Ge3 La2 Zn6 (P-62m, hexagonal), In_Zn (7-fold site), substitution level 1/18 by r²SCAN+SOC (remark: doubtful: it includes the strain energy of another functional's geometry) -> ΔE_sub 0.6 eV
Au3 Cs1 K2 Sb2 (R-3m, rhombohedral), Na_Cs, substitution level 1/4 by DFT-r2SCAN -> ΔE_sub 0.8 eV
Cs3 Ga1 P2 (P2_1/c, monoclinic), Si_Ga (site 1 of 2), substitution level 1/8 by TASK -> total magnetization of the cell 1 Bohr magnetons, highest spin moment of any atom 0.166 Bohr magnetons
Ni1 Ru2 W1 (P4/mmm, tetragonal), neutral V_Ni, calculated in a cell of 32 atoms by DFT-r2SCAN -> average outward relaxation of the first-neighbor shell around the defect -0.016 angstrom, maximum host-atom displacement 0.036 angstrom
Au1 Co1 K2 O4 (Amm2, orthorhombic), (010) surface, 6.6 Å thin film by DFT-HSE06 -> EA 2.0 eV
Ca2 Ga4 Ir3 Zn1 (P-4m2, tetragonal), neutral C_i, calculated in a cell of 30 atoms by DFT-r2SCAN (remark: doubtful) -> electronic density of states near the Fermi level (within about 0.4 eV) 0.431 states/eV per atom
Hf2 Pt1 S3 Se3, neutral V_S (site 2 of 3) in a sheet, calculated in a cell of 27 atoms by DFT-HSE06 -> valence band maximum below the vacuum level 6.2 eV
Co1 Ge1 Mn1 (P-62m, hexagonal) by MACE-MPA-0 (machine-learned potential) -> lowest optical phonon frequency at Γ (imaginary shown as negative) 108.2 cm^-1
ordered InAs0.75Sb0.25 (P1, triclinic), Ge_Sb, substitution level 1/4 by DFT-r2SCAN -> cell length a 6.187 angstrom, b-axis lattice constant 7.567 angstrom, unit-cell edge length c 11.61 angstrom, avg. dopant–NN distance (4 neighbors) 2.619 angstrom, atomic volume change ΔΩ/Ω0 -1.551 %
Au2 Ca1 Sr2 (P4/mbm, tetragonal), Sc_Ca, substitution level 1/6 by DFT-r2SCAN -> electronic density of states near the Fermi level (within about 0.4 eV) 0.620 states/eV per atom
N1 Sc8 Se7 (I4/mmm, tetragonal), dopants far apart by HSEsol -> electronic density of states near the Fermi level (within about 0.4 eV) 0.417 states/eV per atom
Pt1 Zn3 (I4/mmm, tetragonal), (100) surface, 9.5 Å thin film by optPBE-vdW -> work function Φ 4.7 eV
manganese(II) fluorosulfate (MnS2O6F2) (P-3, trigonal), atomically thin sheet, 2 layers thick by r²SCAN+rVV10 (remark: doubtful) -> electron band mass 8.05 mₑ
IrRh3 (Pm-3m), (111) surface, 6.6 Å film by optB88-vdW (remark: doubtful: it includes the strain energy of another functional's geometry) -> surface energy γ 2.4 J m⁻²
Sc2ZrIn, (100) film, about 13 Å thick ({110} on the underlying tetragonal axes) by DFT-PBEsol -> cell length a 4.379 angstrom, b-axis lattice constant 9.094 angstrom, mean nearest-neighbour (NN) spacing 3.045 angstrom, vertical height h between the lowest and highest atoms 10.93 angstrom
Mo3 S5 Se3 Sn1 (P3m1, trigonal), neutral Se_Mo (next to 6 S), calculated in a cell of 36 atoms by r²SCAN+rVV10 (remark: doubtful) -> total magnetization of the cell 0.179 Bohr magnetons, highest spin moment of any atom 0.076 Bohr magnetons